1. anatase TiO2 in I41/amd, Al on Ti's site, charge 0, spin 1/2, about Cs symmetry, nucleus: Ti with 6 O at 1.88 to 2.28 Å, 2.28 Å from the atom with the most spin: DD-PBE0 on HSE06 geometries (remark: a lower, rearranged state exists) ⁴⁷Ti isotropic hyperfine coupling constant 1.66 MHz, titanium-47 axial hyperfine parameter b, defined by A∥ = a + 2b 0.03 MHz, quadrupole coupling constant eQV_zz/h for titanium-47 28.2 MHz, spin density integrated over the atom's Voronoi cell -0.010 electrons
2. tetragonal SrTiO3 in I4/mcm, vacancy of Sr next to interstitial H, charge 0, spin 1/2, about C1 symmetry, nucleus: Ti with 6 O at 1.84 to 2.10 Å, 2.06 Å from the atom with the most spin: PBEsol on HSE06 geometries (remark: this charge is never the stable one; some of the distortion may be the host's own) ⁴⁷Ti isotropic hyperfine coupling constant 2.18 MHz, titanium-47 axial hyperfine parameter b, defined by A∥ = a + 2b -0.10 MHz, quadrupole coupling constant eQV_zz/h for titanium-47 -9.16 MHz, spin density integrated over the atom's Voronoi cell -0.022 electrons